{"formula": "L12 Fe3Pt", "sg": "Pm-3m", "case": "(111) surface, 8.5 Å film", "xc": "LDA", "remark": "doubtful: it includes the strain energy of another functional's geometry", "γ_surf [J/m^2]": 2.46}
{"formula": "RuCoSi2(001)", "sg": "#4", "case": "9.1 Å film", "xc": "PBEsol", "γ_surf [J/m^2]": 2.10}
{"formula": "HfTiSiGe(010)", "sg": "#6", "case": "5.5 Å film", "xc": "PBEsol", "γ_surf [J/m^2]": 1.85}
{"formula": "ordered In0.25Ga0.75P(11-20)", "sg": "#156", "case": "9.9 Å film", "xc": "r²SCAN", "remark": "doubtful: it includes the strain energy of another functional's geometry", "γ_surf [J/m^2]": 0.69}
{"formula": "ZrNi4As2(001)", "sg": "#136", "case": "5.6 Å film", "xc": "r²SCAN", "remark": "doubtful: it includes the strain energy of another functional's geometry", "γ_surf [J/m^2]": 1.78}
{"formula": "CoNiAl2(001)", "sg": "#4", "case": "13.7 Å film", "xc": "r²SCAN", "γ_surf [J/m^2]": 2.70}
{"formula": "Ta2WMo2", "sg": "Fmmm", "case": "(010) surface, 4.6 Å film", "xc": "PET-OMAD-S (machine-learned potential)", "γ_surf [J/m^2]": 2.83}
{"formula": "alpha-quartz SiO2(0001)", "case": "7.3 Å film", "xc": "LAK", "remark": "doubtful: it includes the strain energy of another functional's geometry", "γ_surf [J/m^2]": 2.61, "experiment": "SiO2 (quartz, P3121): mean surface energy = 0.78 J/m² (powder)"}